Computed values

cubic Y2O3 (space group Ia-3), Hf on Y's site next to N on O's site, charge +1, spin 1/2, on the Y site with 6 O at a mean 2.28 Å, about C1 symmetry, nucleus: Y with 5 O at 2.21 to 2.31 Å and 1 N at 2.50 Å, 2.5 Å from the atom with the most spin; DD-PBE0 on HSE06 geometries (remark: the isotropic part lacks core polarization); isotropic ⁸⁹Y hyperfine coupling a -17.4 MHz; axial ⁸⁹Y hyperfine coupling b (A∥ = a + 2b) -5.73 MHz
W on Hf's site near the interface of monoclinic HfO2(001) on amorphous SiO2, 1.1 Å into the monoclinic HfO2 from interface 2, at a site bonded to 7 O; HISS (remark: one site in one model; includes a wider rearrangement of the stack; the same calculation in HSE06 missed its lab check); effective correlation energy U (charge -1) 0.60 eV; effective correlation energy U (charge -2) 0.05 eV
trisilylamine adsorbed on clean In0.5Ga0.5As(110), coverage 0.69 per nm², intact; r2SCAN+rVV10 (remark: the alloy is an ordered stand-in); net Bader charge on the adsorbate 0.01 e; vacuum level shift on adsorption -0.41 eV
beta-gallium(III) oxide, substitutional In on the Ga site complexed with a Li interstitial (In_Ga–Li_i), charge +1, on the Ga site with 6 O at 1.94 to 2.07 Å, atom: Li with 4 O at 1.74 to 2.28 Å and 3 Ga at 2.33 to 2.56 Å, part of the defect; HSE06 ΔSCF on r2SCAN geometries (remark: such values missed their lab check, which had only other elements); core-level Li 1s binding-energy shift (relative to Li on Ga's site at charge -2) 2.04 eV
amorphous Ga-Zn mixed oxide with a molar Ga-to-Zn ratio of 1:2, Ga atom (bonded to 4 O; to 5 O without the defect; 2.18 Å from the defect) at an O vacancy with one H 2.1 Å away (charge +1; as H on metal; the missing O was bonded to 3 Ga; the metals nearest to the vacant site are Ga at 1.9 Å, Ga at 2.2 Å, Ga at 2.4 Å, Zn at 2.6 Å and Zn at 2.7 Å); HSE06 on r2SCAN geometries (remark: such values missed their lab check; a learned potential made the glass); quadrupole coupling C_Q of ⁷¹Ga -13.0 MHz
polar Pca2₁ ZrO2 with cation-site fractions of 3.12% Zn and 3.12% W, stress-free, one quasi-random Zr30ZnWO64 cell, uniform polarization reversal through the tetragonal structure; LDA (remark: the same calculation in r2SCAN+rVV10 missed its lab check; real films switch at far lower fields); intrinsic coercive field from the path's steepest slope (forward) 8.5 MV/cm; intrinsic coercive field from the path's steepest slope (backward) 9.1 MV/cm
CuAu-ordered GaAlAs2 (space group P-4m2), Sr on Al's site, an ordered alloy; HSE06; distance from the Sr atom to its nearest neighbour, As (charge 0) 2.84 Å; displacement of the Sr atom from the lattice site (charge 0) 0.69 Å; distance from the Sr atom to its nearest neighbour, As (charge -1) 2.88 Å; displacement of the Sr atom from the lattice site (charge -1) 0.60 Å
gaseous MoO2(CH3CH(CH3)O)F; ωB97X-D3(BJ); dipole moment 4.17 D